Silver atoms randomly occupying molybdenum lattice sites in cubic molybdenum in Im-3m (6.0 defects per 100 lattice sites) was studied in PBEsol, where its d_min(Ag–Ag) equals 2.69 Å, its minimum interatomic distance r_min for Ag-Mo pairs equals 2.72 Å and its d_min(Mo–Mo) equals 2.54 Å.